Simulation summary

rev-vdW-DF2 predicts that the (100) surface of Sc2Ge (P4/nmm) (10.1 Å film) (remark: doubtful: it includes the strain energy of another functional's geometry) has a surface energy of 1.46 J/m².
r2SCAN gives a (11-20) slab of hexagonal perovskite BaNiO3 (5.6 Å thick layer) a surface energy of 0.97 J/m².
PBEsol gives the (101) surface of Hf4NiAl (P4/mcc) (6.1 Å film) a surface energy of 2.01 J/m².
PET-OMAD-S (machine-learned potential) gives a (11-20) slab of Ag3Cu (P-6m2, no. 187) (8.4 Å thick layer) a surface energy of 1.19 J/m².
PBEsol gives the (110) surface of Au2CuSn3 (Cmcm) (8.3 Å film) a surface energy of 0.83 J/m².
MACE-MPA-0 (machine-learned potential) predicts that a (11-20) slab of Pd3Ge4 (R-3m, no. 166) (3.9 Å thick layer) has a surface energy of 0.69 J/m².
SevenNet-l3i5 (machine-learned potential) gives a (110) slab of Ta2Pd3 (I4/mmm, no. 139) (7.9 Å thick layer) a surface energy of 1.56 J/m².
r2SCAN gives the (100) surface of perovskite YGaO3 (Pnma) (8.3 Å film) a surface energy of 1.45 J/m².